First-principles data

Q: What does r²SCAN give for Rh₃GaB (P6₃/mmc, no. 194)?
A: The average Bader volume of Rh is 15.4 Å³, the average Bader volume of Ga is 12.8 Å³ and the average Bader volume of B is 5.3 Å³.

Q: What does r²SCAN give for RuPdAs (F-43m)?
A: The average Bader charge of Ru is 0.06 e, the average Bader charge of Pd is -0.15 e and the average Bader charge of As is 0.08 e.